Simulation summary

orthorhombic ordered Rb$_{2}$Mg$_{0.125}$Hg$_{0.875}$F$_{4}$ [Pmmm] was studied in r2SCAN0, where its theoretical band gap equals 4.70 eV.